First-principles data

When an O atom (bonded to 3 In and 1 Zn; 2.82 Å from the defect) at an O vacancy (charge 0; the missing O was bonded to 3 In and 1 Ga; nearest metals Ga at 1.4 Å, In at 1.9 Å, In at 2.2 Å, In at 2.6 Å and Ga at 3.4 Å) in glassy InGaZnO4 is calculated with HSE06 on r2SCAN geometries (remark: such values missed their lab check; a learned potential made the glass), the quadrupole coupling C_Q of ¹⁷O is 3.70 MHz.